ordered FeS₀.₅Se₀.₅ (P4mm), two-dimensional structure, 3 layers / PBE+D3(BJ) (remark: doubtful) / work function: 4.80 eV
1T-TiSSe (P3m1), sheet, 3 layers / DFT-PBEsol / work function: 5.56 eV
Ta2W2Mo3 (C2/m), (110) surface, 13.1 Å film / DFT-PBEsol / work function: 4.56 eV
LaTe₃, V_La⁰ in a sheet, 32-atom cell / DFT-r2SCAN / work function: 5.56 eV
Mg₂PtSi(10-10) surface (P6₃/mmc), 7.4 Å film / DFT (LDA) / work function: 3.84 eV
CdO, slab cut parallel to the (110) plane, about 8 Å thick, with Hg for the outermost Cd / DFT-PBE / work function: 5.42 eV
TaVC(11-20) surface (P3m1), 7.6 Å film / DFT-r2SCAN / work function: 3.57 eV
RuCuAl4 (P4/nmm), (100) surface, 8.3 Å film / r2SCAN+SOC / work function: 4.17 eV
TaWS₄ (Cm), two-dimensional structure, 1 layer / PBE+D3(BJ) / work function: 5.77 eV
oP10-FeB₄(010) surface, 5.3 Å film / DFT-r2SCAN (remark: doubtful) / work function: 5.71 eV
Ag₂CuSn(010) surface (P2₁/m), 4.5 Å film / DFT (LDA) / work function: 4.78 eV
Ni2GeSi (Pmm2), (110) surface, 6.9 Å film / RPBE / work function: 4.57 eV